{"compound": "Zr₄N", "space_group": "Cmce", "system": "(110) surface", "method": "GGA-PBEsol", "surface energy σ [J m-2]": 2.10}
{"compound": "Mn₃Fe₉Rh", "space_group": "P1", "system": "(031̄) surface", "method": "r²SCAN", "surface energy σ [J m-2]": 2.32}
{"compound": "Mg₆Ni", "space_group": "P1̄", "system": "(013̄) surface, NSP calculation", "method": "r²SCAN", "surface energy σ [J m-2]": 0.82}
{"compound": "ZrTi₂N", "space_group": "P6₃/mmc", "system": "(101̄1) surface", "method": "r²SCAN", "surface energy σ [J m-2]": 1.99}